Simulation summary

optB88-vdW predicts that the Zr4CN (1 1 0) surface (I41md) (10.8 Å film) has a density of states within about 0.2 eV of the Fermi level of 0.742 states/eV per atom.